DFT results

rhombohedral ordered Ba0.5Sr0.5O (R-3m, No. 166), (11-20) biaxial strain, ε_∥ = -3.6%, ε_⊥ = 0 / AM05 / calculated VBM–CBM gap 2.3 eV
ScSbSe3 (Pnma) / r2SCAN0 / calculated VBM–CBM gap 2.4 eV
orthorhombic AlBP2 (Pmm2, No. 25) / r2SCAN+D3(BJ) / calculated VBM–CBM gap 0.7 eV
trigonal B3AlN2P2 (P3m1, No. 156) / DFT-HSE06 / calculated VBM–CBM gap 1.6 eV
orthorhombic Ba2TiSnO6 (Pmm2, No. 25), (100) biaxial strain, ε_∥ = +2.4%, ε_⊥ = 0 / DFT-PBE / calculated VBM–CBM gap 1.2 eV
Nb2WMoS6Se2, ultrathin sheet, biaxial in-plane strain ε = +1.5% / GFN1-xTB (tight binding) / calculated VBM–CBM gap 0.0 eV
ScFeCl6, sheet, +1% biaxial strain in its plane / rSCAN / calculated VBM–CBM gap 1.6 eV
orthorhombic GaAlPAs (Pmm2, No. 25), -1.6% strain applied along the [010] axis / GW (G0W0@PBE) / calculated VBM–CBM gap 1.6 eV
trigonal Zn6Sb3BrCl2 (P31m, No. 157) / PBE+D4 / calculated VBM–CBM gap 0.0 eV
TlI, sheet / DFT-r2SCAN / calculated VBM–CBM gap 3.2 eV
hexagonal ThGa2 (P6/mmm, No. 191), ε_biax = -0.75% in the (0001) plane / DFT (LDA) / calculated VBM–CBM gap 0.0 eV [expt.: unstrained ThGa2 (Cc type, tetragonal, I41/amd): band gap = 0 eV (a metal, no gap)]
o-HfO2 (Pca2_1, No. 29), +1% strain applied along the [100] axis / HSE06@PBE (remark: doubtful: the k-points may have missed a band edge, or a crossing of bands) / calculated VBM–CBM gap 6.3 eV [expt.: unstrained HfO2 (phase not stated): band gap = 5.8 eV (approximate)]
trigonal Sn2SSe2Te (P3m1, No. 156), under 2 GPa / DFT (LDA) / calculated VBM–CBM gap 0.0 eV
GeTe, ultrathin sheet / DFT-HSE06 / calculated VBM–CBM gap 1.2 eV
HfZrTi2O8 (Pmm2), +2.4% uniaxial strain along [001] / r2SCAN+SOC / calculated VBM–CBM gap 2.6 eV
monoclinic Sc3Ga2AlN6 (Cm, No. 8), ε_biax = +1.6% in the (100) plane / DFT-PBE / calculated VBM–CBM gap 2.3 eV